bare Mo(110) surface, N atom (in C6H18HfN3; bonded to 2 C and Hf) of the adsorbed product of the step Hf(NMe2)4 → Hf(NMe2)3* + NMe2*, adsorbed at a surface density of 0.89 × 10¹⁴ per cm² by RPBE ΔSCF on r2SCAN+rVV10 geometries (remark: not checked against measurements; the product may have lower forms; the hole is probably overscreened in this small cell; a charge-transfer final state, so the main line may lie higher) => core-level N 1s binding-energy shift (relative to N bonded to 2 C and Hf in gaseous Hf(NMe2)4, after adding the adsorbate-free surface's work function) -0.25 eV
Si-I, indium on a lattice site neighboring nitrogen on a lattice site (InSi–NSi), charge 0, atom: N with 3 Si at 1.91 to 1.92 Å and 1 In at 2.51 Å, part of the defect by PBEsol ΔSCF on r2SCAN geometries (remark: such values missed their lab check; one k-point can split like atoms by about 0.3 eV) => core-level N 1s binding-energy shift (relative to N on Si's site at charge -1) 1.09 eV
clean NiAl(110) surface, N atom (in C6H18N3Si; bonded to 2 C and Si, and to Al of the surface; one of 2 alike) of reacted SiH(NMe2)3 (split into C6H18N3Si (on Al and Ni) and H (on Ni)), adsorbed at a surface density of 1.08 × 10¹⁴ per cm² by RPBE ΔSCF on r2SCAN+rVV10 geometries (remark: not checked against measurements; other products may be lower; the hole is probably overscreened in this small cell) => core-level N 1s binding-energy shift (relative to N bonded to 2 C and Si in gaseous SiH(NMe2)3, after adding the adsorbate-free surface's work function) 0.23 eV
Si0.5Ge0.5(100), with OH on each dimer's Si and H on its Ge, on alternate sides of the row, N atom (in C6H18HfN3; bonded to 2 C and Hf; one of 3 alike) of the adsorbed product of the step O-H* + Hf(NMe2)4 → O-Hf(NMe2)3* + HNMe2, coverage 0.82 per nm² by HSE06 ΔSCF on r2SCAN+rVV10 geometries (remark: not checked against measurements; one random arrangement of the alloy; the product may have lower forms) => core-level N 1s binding-energy shift (relative to N bonded to 2 C and Hf in gaseous Hf(NMe2)4) -0.55 eV
OH-terminated α-cristobalite SiO$_2$(101) bearing 4.9 single Si–OH groups per square nanometer, N atom (in C12H33N4Ti; bonded to 2 C and Ti; N-C 1.45 to 1.46 Å, N-Ti 1.98 Å) of reacted Ti(NEtMe)4 (turned into C12H33N4Ti (with H from the slab, on O)), adsorbed at a surface density of 0.61 × 10¹⁴ per cm² by HSE06 ΔSCF on r2SCAN+rVV10 geometries (remark: not checked against measurements; other products may be lower) => core-level N 1s binding-energy shift (relative to N bonded to 2 C and Ti in gaseous Ti(NEtMe)4) -0.07 eV
monoclinic HfO$_2$ (#14), silicon at the hafnium position neighboring an interstitial nitrogen atom (Si$_{Hf}$–N$_{i}$), charge +3, atom: N with 3 O at 1.37 to 1.44 Å, 1 Si at 1.87 Å and 1 Hf at 2.76 Å, part of the defect by r2SCAN ΔSCF (remark: such values missed their lab check) => core-level N 1s binding-energy shift (relative to N on O's site at charge -1) 10.59 eV, initial-state part of the N 1s shift (relative to N on O's site at charge -1) 9.87 eV, final-state (screening) part of the N 1s shift (relative to N on O's site at charge -1) 0.72 eV
w-AlN, gallium at the aluminum position neighboring oxygen at the nitrogen position (GaAl–ON), charge +1, atom: N with 3 Al at 1.89 to 1.90 Å and 1 Ga at 1.90 Å, 1.9 Å from the defect by PBEsol ΔSCF on r2SCAN geometries (remark: such values missed their lab check) => core-level N 1s binding-energy shift (relative to the perfect crystal) 0.72 eV
beta-Si$_3$N$_4$ (#176), gold at the silicon position (AuSi), charge -1, atom: N with 2 Si at 1.67 to 1.69 Å and 1 Au at 1.97 Å, 2.0 Å from the defect by PBEsol ΔSCF on r2SCAN geometries (remark: such values missed their lab check; the ground state's spin is unsure; less sure, as charge may have moved towards the hole) => core-level N 1s binding-energy shift (relative to the same site in the perfect crystal) -1.10 eV, core-level N 1s binding-energy shift (relative to the mean over N's sites in the perfect crystal) -1.38 eV
bare Cu(111) surface, N atom (in C6H16NSi; bonded to 2 C and Si) of reacted SiH3(NiPr2) (split into C6H16NSi (on Cu) and H (on Cu)), adsorbed at a surface density of 1.14 × 10¹⁴ per cm² by RPBE ΔSCF on r2SCAN+rVV10 geometries (remark: not checked against measurements; other products may be lower) => core-level N 1s binding-energy shift (relative to N bonded to 2 C and Si in gaseous SiH3(NiPr2), after adding the adsorbate-free surface's work function) -1.08 eV
hydroxylated m-ZrO$_2$($\bar{1}$11) at a bridging OH coverage of 4.5 nm⁻², N atom (in C7H11HfN; bonded to 2 C and Hf, and to Zr of the surface) of the adsorbed product of the step O-H* + O-Hf(C5H5)(NMe2)2* → (O)2Hf(C5H5)(NMe2)* + HNMe2 (earlier: HfCp(NMe2)3 binds at O-H and loses NMe2 as HNMe2), adsorbed at a surface density of 0.75 × 10¹⁴ per cm² by r2SCAN ΔSCF on r2SCAN+rVV10 geometries (remark: not checked against measurements; the product may have lower forms) => core-level N 1s binding-energy shift (relative to N bonded to 2 C and Hf in gaseous HfCp(NMe2)3) -0.14 eV, initial-state part of the N 1s shift (relative to N bonded to 2 C and Hf in gaseous HfCp(NMe2)3) 0.92 eV, final-state (screening) part of the N 1s shift (relative to N bonded to 2 C and Hf in gaseous HfCp(NMe2)3) -1.06 eV
amorphous Al$_2$O$_3$ with 7.2 OH groups/nm², N atom (bonded to 2 H and C, and to Al of the surface) of intact adsorbed BuNH2, adsorbed at a surface density of 0.90 × 10¹⁴ per cm² by PBEsol ΔSCF on r2SCAN+rVV10 geometries (remark: not checked against measurements; one small patch, and a learned potential made the glass; the surface is metastable, as it has a lower form) => core-level N 1s binding-energy shift (relative to N bonded to 2 H and C in gaseous BuNH2) 1.18 eV
(2×2)-O_hcp/Ru(0001) at θ_O = 0.25, N atom (in C6H18N3Sn; bonded to 2 C and Sn; N-C 1.45 Å, N-Sn 2.06 Å) of reacted Sn(NMe2)4 (split into C6H18N3Sn (on Ru) and C2H6N (on Ru)), adsorbed at a surface density of 0.99 × 10¹⁴ per cm² by PBEsol ΔSCF on r2SCAN+rVV10 geometries (remark: not checked against measurements; other products may be lower) => core-level N 1s binding-energy shift (relative to N bonded to 2 C and Sn in gaseous Sn(NMe2)4, after adding the adsorbate-free surface's work function) -0.45 eV
distorted, bare (100) slab of cubic TaN, N atom (in H4NSi2; bonded to 2 Si, and to Ta of the surface) of reacted trisilylamine (split into SiH2 (on N and Ta), 3 × H (on Ta) and H4NSi2 (on N and Ta)), adsorbed at a surface density of 0.65 × 10¹⁴ per cm² by PBEsol ΔSCF on r2SCAN+rVV10 geometries (remark: not checked against measurements; the thin slab distorts; the surface is metastable, as it has a lower form; the slab is probably too thin, so it may be 0.4 eV off; other products may be lower) => core-level N 1s binding-energy shift (relative to N bonded to 3 Si in gaseous SiH3(NSi2H6), after adding the adsorbate-free surface's work function) -3.29 eV
bare a-InGaZnO$_4$ surface, N atom (bonded to 2 C and Ta, and to Zn of the surface) of intact adsorbed Ta(NMe2)5, adsorbed at a surface density of 0.86 × 10¹⁴ per cm² by r2SCAN ΔSCF on r2SCAN+rVV10 geometries (remark: not checked against measurements; one small patch, and a learned potential made the glass; partly dissociated, with a bond stretched by over 18%; at best metastable, as a reacted form is lower; a bond of the surface opens) => core-level N 1s binding-energy shift (relative to N bonded to 2 C and Ta in gaseous Ta(NMe2)5, 1.44, 1.45 and 2.03 Å from its heavy neighbours) 0.95 eV, initial-state part of the N 1s shift (relative to N bonded to 2 C and Ta in gaseous Ta(NMe2)5, 1.44, 1.45 and 2.03 Å from its heavy neighbours) 1.94 eV, final-state (screening) part of the N 1s shift (relative to N bonded to 2 C and Ta in gaseous Ta(NMe2)5, 1.44, 1.45 and 2.03 Å from its heavy neighbours) -0.99 eV
SiO2 on Si3N4, N atom (bonded to 3 Si at 1.69 to 1.75 Å; 2.7 Å from the defect's centre; 6.5 Å into the amorphous Si3N4 from the interface) at an N vacancy (charge -2; spin moment 1 μB; 4.6 Å into the amorphous Si3N4 from the interface) in a stack by PBEsol ΔSCF on HSE06 geometries (remark: atoms' shifts narrowly missed their lab check; one small model of the interface; the mean of any spin-split line; atoms move off their sites) => core-level N 1s binding-energy shift (relative to the same atom without the defect) -1.00 eV
clean CoSi$_2$(111) surface with Si–Co–Si trilayer termination, N atom (bonded to 2 C and Si, and to Si of the surface) of intact adsorbed SiH3(NEt2), adsorbed at a surface density of 0.91 × 10¹⁴ per cm² by PBEsol ΔSCF on r2SCAN+rVV10 geometries (remark: not checked against measurements; at best metastable, as a reacted form is lower) => core-level N 1s binding-energy shift (relative to N bonded to 2 C and Si in gaseous SiH3(NEt2), after adding the adsorbate-free surface's work function) 0.72 eV
Si4O5N2 on Si(001), N atom (bonded to 4 Si at 1.79 to 2.02 Å; 5.9 Å from the defect's centre; 1.7 Å into the amorphous Si4O5N2 from the interface) at a Si vacancy (charge 0; 1.8 Å into the Si from the interface) in a stack by r2SCAN ΔSCF on HSE06 geometries (remark: atoms' shifts narrowly missed their lab check; one small model of the interface; atoms move off their sites; not converged with the cell's size) => core-level N 1s binding-energy shift (relative to the mean line inside the amorphous Si4O5N2 without the defect) 0.79 eV
bare Ir(111) surface, N atom (bonded to 2 H and C, and to Ir of the surface) of intact adsorbed aniline, adsorbed at a surface density of 0.98 × 10¹⁴ per cm² by r2SCAN ΔSCF on r2SCAN+rVV10 geometries (remark: not checked against measurements) => core-level N 1s binding-energy shift (relative to N bonded to 2 H and C in gaseous aniline, after adding the adsorbate-free surface's work function) 0.60 eV, initial-state part of the N 1s shift (relative to N bonded to 2 H and C in gaseous aniline, after adding the adsorbate-free surface's work function) 3.52 eV, final-state (screening) part of the N 1s shift (relative to N bonded to 2 H and C in gaseous aniline, after adding the adsorbate-free surface's work function) -2.92 eV
clean TiN(100) surface, N atom (bonded to 2 C, and to Ti of the surface) of intact adsorbed pyridine, adsorbed at a surface density of 0.86 × 10¹⁴ per cm² by r2SCAN ΔSCF on r2SCAN+rVV10 geometries (remark: not checked against measurements) => core-level N 1s binding-energy shift (relative to N bonded to 2 C in gaseous pyridine, after adding the adsorbate-free surface's work function) -3.97 eV, initial-state part of the N 1s shift (relative to N bonded to 2 C in gaseous pyridine, after adding the adsorbate-free surface's work function) -1.01 eV, final-state (screening) part of the N 1s shift (relative to N bonded to 2 C in gaseous pyridine, after adding the adsorbate-free surface's work function) -2.96 eV
Al2SiO5 on GaN(0001), N atom (bonded to 1 Si at 1.89 Å and 3 Ga at 1.93 to 2.01 Å; 0.8 Å into the GaN from the interface at the N face (000-1) of GaN) in a stack by PBEsol ΔSCF on HSE06 geometries (remark: atoms' shifts narrowly missed their lab check; one small model of the interface) => core-level N 1s binding-energy shift (relative to the mean line inside the GaN) 0.24 eV, initial-state part of the N 1s shift (relative to the mean line inside the GaN) 0.07 eV, final-state (screening) part of the N 1s shift (relative to the mean line inside the GaN) 0.17 eV
clean MgO(100) surface, N atom (bonded to 2 C and Si, and to Mg of the surface) of intact adsorbed SiMe3(NMe2), adsorbed at a surface density of 0.71 × 10¹⁴ per cm² by r2SCAN ΔSCF on r2SCAN+rVV10 geometries (remark: not checked against measurements) => core-level N 1s binding-energy shift (relative to N bonded to 2 C and Si in gaseous SiMe3(NMe2)) 0.01 eV, initial-state part of the N 1s shift (relative to N bonded to 2 C and Si in gaseous SiMe3(NMe2)) 1.02 eV, final-state (screening) part of the N 1s shift (relative to N bonded to 2 C and Si in gaseous SiMe3(NMe2)) -1.01 eV
wurtzite GaN (#186), tungsten at the gallium position (WGa), charge +3, atom: N with 1 W at 1.88 Å and 3 Ga at 2.08 Å, 1.9 Å from the defect by PBEsol ΔSCF on r2SCAN geometries (remark: such values missed their lab check; less sure, as charge may have moved towards the hole) => core-level N 1s binding-energy shift (relative to the perfect crystal) 2.02 eV